Computed values

transition-state theory on rev-vdW-DF2//r²SCAN+rVV10 gives bis(ethylcyclopentadienyl)ruthenium adsorbed on clean ruthenium (0001) surface (1.01 nm² cell) (remark: this method missed its lab check on desorption; crowded by its periodic images; the adsorbed molecule has a nearly broken bond) an Arrhenius activation energy of molecular desorption at 250 °C of 2.31 eV, a log10 of the rate coefficient for molecular desorption in s⁻¹ at 150 °C of -9.2, a log10 of the rate coefficient for molecular desorption in s⁻¹ at 250 °C of -3.9, a log10 of the rate coefficient for molecular desorption in s⁻¹ at 350 °C of -0.3 and a log10 of the rate coefficient for molecular desorption in s⁻¹ at 450 °C of 2.2. DD-PBE0 on r²SCAN+rVV10 geometries predicts that Sr₂TiO₄ in the Ruddlesden-Popper structure ((001) film at -1% biaxial strain, space group I4/mmm) (remark: not checked against measurements) has a calculated bandgap of 3.88 eV. a collision-limit estimate on CCSD(T)//PBE0-D3(BJ) predicts that the gas-phase reaction TiBr3 → TiBr2 + Br (remark: not checked against measurements) has a log10 of the upper-bound first-order rate constant (s⁻¹) in the high-pressure limit at 200 °C of -24.3, a log10 of the upper-bound first-order rate constant (s⁻¹) in the high-pressure limit at 300 °C of -17.1 and a log10 of the upper-bound first-order rate constant (s⁻¹) in the high-pressure limit at 400 °C of -12.1. LAK ΔSCF on r²SCAN geometries gives an In atom (with a share of the trapped electrons; neighbours O at 2.03, 2.19 and 2.20 Å; nearest metal In at 2.77 Å; 1.98 Å from the defect) at an O vacancy (charge 0; the missing O was bonded to 3 In and 1 Zn; nearest metals In at 1.5 Å, In at 2.0 Å, Zn at 2.8 Å, In at 2.8 Å and In at 3.3 Å) in a-InGaZnO₄ (low density, 5.24 g/cc) (remark: not checked against measurements; a learned potential made the glass) an In 3d BE shift vs. mean In BE of the defect-free film of -0.31 eV. RPBE//rev-vdW-DF2 gives HCl_ads → Cl_ads + H_ads on Mo₃Si(110), Si-terminated (remark: the saddle is mainly another motion than the bond's breaking; the reactant is unbound in this method, so this means little) an Ea from the adsorbed reactant of 0.01 eV. r²SCAN+rVV10//rev-vdW-DF2 gives *MoO₂F → *MoO₂ + *F on Mo(110) predosed with carbon to 7.1 atoms nm⁻² (1.12 nm² cell) (remark: this method puts whole depositions too far uphill; the surface itself rearranges; the layer rearranges into a higher form than its reference, and a lower one may exist; the layer has a lower arrangement that the search missed; the search may have missed a lower arrangement of the layer; may include a further rebuilding of the surface) a ΔE of reaction with adsorbates at infinite separation of -0.96 eV. r²SCAN gives the Σ7 (41-50) twin boundary in WC-type WC (remark: not checked against measurements) a separation energy of 4.87 J/m². r²SCAN gives polar orthorhombic (Pca21) ZrO2 with Al on 6.25% of the cation sites and compensating vacancies on 1.56% of the O sites ((001) film at -1% biaxial strain, one quasi-random Zr30Al2O63 cell, single domain, axis 1 the long one and 3 along the polarization as counted from fluorite) (remark: not checked against measurements) a piezoelectric stress constant e33 of -0.93 C/m², a piezoelectric stress constant e31 of -1.12 C/m², a piezoelectric stress constant e32 of -2.13 C/m², a piezoelectric stress constant e15 of -0.15 C/m² and a piezoelectric stress constant e24 of 1.13 C/m². PBEsol ΔSCF on r²SCAN+rVV10 geometries predicts that an Al atom (in AlClHO; bonded to O and Cl, and to 3 O of the surface) of the adsorbed product of the step O-AlCl2* + H2O → O-AlCl(OH)* + HCl (earlier: AlCl3 monomer binds at O-H and loses Cl as HCl) on hydroxylated α-Al2O3(0001), with 15.3 bridging OH per nm² (coverage 0.73 per nm²) (remark: its lab check passed, but had no case like this; the product may have lower forms) has a binding energy offset of the aluminum 2p3/2 photoemission peak from the substrate's own peak of 0.72 eV. PBE0-D4//rev-vdW-DF2 gives solid Al(C13H35N3Si3)Cl (C13H35N3Si3 has SMILES C[Si](C)(C)[N-]CCN(CC[N-][Si](C)(C)C)[Si](C)(C)C) (molecular crystal, space group P21/c, 4 formula units per primitive cell) (remark: the same calculation in rev-vdW-DF2 missed its lab check on differences between like compounds) a sublimation energy at 0 K without ZPE of 118.7 kJ mol⁻¹, a Δ_subH at 298 K (approximated by static Δ_subE − 2RT) of 113.8 kJ mol⁻¹ and a ΔE_disp (D4 part of the static sublimation energy) of 128.8 kJ mol⁻¹. r²SCAN gives the Vac_O–Nb_Hf complex in monoclinic hafnium(IV) oxide (on the O site with 3 Hf neighbours at a mean 2.08 Å, net spin 1 μB at charge +2 and 0 μB at charge +1) (remark: the host also self-traps holes; such values missed their lab check) a free-to-bound emission linewidth at 0 K (hole capture in charge state +1) of 0.47 eV. optB88-vdW on rev-vdW-DF2 geometries gives an ordered monolayer of the thiol C8H18S (R-SH → RS* + ½ H2, R = octyl) on bare Ta(110) substrate (5.21 molecules per nm², 2 per cell) (remark: not checked against measurements) a ΔE_rxn per molecule (vs uncoated surface + gas, negative if favourable) of -3.37 eV. harmonic transition-state theory on rev-vdW-DF2 gives the reaction Co(CO)3* → Co(CO)2* + CO* on Co/Si-terminated CoSi2(110) (remark: this method missed its lab check on barriers) a 200 °C forward rate constant, log10(k/s⁻¹) of 9.8, a 300 °C forward rate constant, log10(k/s⁻¹) of 10.4, a 400 °C forward rate constant, log10(k/s⁻¹) of 10.8 and a log10(k_rev/s⁻¹) at 300 °C, per site at unit coverages of 7.3. HSE06 (partly with r²SCAN force constants) + T-matrix and Boltzmann transport gives Bi_C in 3C-carborundum (charge +1, no free-carrier scattering, 1e20 defects/cm³) (remark: the same calculation in r2SCAN missed its lab check on dopants that give free carriers; the defect's scattering is probably a little low) an average phonon-defect relaxation rate 1/τ at 2 THz, force-constant change only of 0.097 ns⁻¹, an average phonon-defect relaxation rate 1/τ at 3 THz, force-constant change only of 0.56 ns⁻¹, an average phonon-defect relaxation rate 1/τ at 4 THz, force-constant change only of 2.2 ns⁻¹, an average phonon-defect relaxation rate 1/τ at 6 THz, force-constant change only of 23 ns⁻¹, an average phonon-defect relaxation rate 1/τ at 8 THz, force-constant change only of 200 ns⁻¹ and an average phonon-defect relaxation rate 1/τ at 12 THz, force-constant change only of 100 ns⁻¹. CCSD(T)//PBE0-D3(BJ) predicts that the gas-phase reaction SiMe3(iPr) → SiMe3 + iPr has a DH_298 (bond dissociation enthalpy) of 356.3 kJ mol⁻¹. HSE06 ΔSCF predicts that an O atom (bonded to 2 Si at 1.61 to 1.67 Å with an angle of 118°; 1.7 Å from the defect's centre; 3.0 Å into the amorphous SiO2 from the interface at the Si face (0001) of 4H-SiC) at a Si dangling bond (backed by three O) (charge 0; spin moment 1 μB; 4.6 Å into the amorphous SiO2 from the interface at the Si face (0001) of 4H-SiC) in a stack of SiO₂/4H-SiC stack with (0001) and (000-1) interfaces (remark: atoms' shifts narrowly missed their lab check; one small model of the interface; the mean of any spin-split line) has an O 1s binding energy shift relative to the average inside the defect-free amorphous SiO₂ of -0.31 eV.